DFT results

EAM (force field) predicts that Co3Cu3Ni (space group I4mm) has a bulk elastic modulus of 144 GPa. MACE-MPA-0 (machine-learned potential) predicts that LaScTa2O8 (space group P2) has a bulk elastic modulus of 137 GPa. When GeS2 (amorphous) is measured, the bulk modulus is 13.5 GPa. rVV10 predicts that GeS2 (space group P2_1/c) has a bulk elastic modulus of 19 GPa. SevenNet-0+D3(BJ) (machine-learned potential) predicts that Ag2SSe4Sr2Zr (space group Cm) has a bulk elastic modulus of 55 GPa.